First-principles data

At the transition-state theory on optB88-vdW//r²SCAN+rVV10 (no better than guessing on published processes) level, the initial uptake of HfCl4 after the inhibitor (dimethylamino)dimethyl(octyl)silane (100 Pa; a full layer wherever it stays) on bare W(110) versus amorphous Si3N4 with 4.3 NH2 and 4.3 NH per nm² (precursor at 10 Pa) (remark: r2SCAN+rVV10 missed its lab check on sticking probabilities; first steps on ideal surfaces, not a film's selectivity; one patch of a glass that a learned potential made; the limits are for a further step that takes 1 s or no time; the slab has a lower form; this approach missed its lab check on selectivity; uptake on Si3N4 may be too high; uptake on W(110) is rough) shows a lower limit of log10 of the uptake rate on W(110) over that on Si3N4 (350 °C) of -7.2 and a upper limit of log10 of the uptake rate on W(110) over that on Si3N4 (350 °C) of -4.4.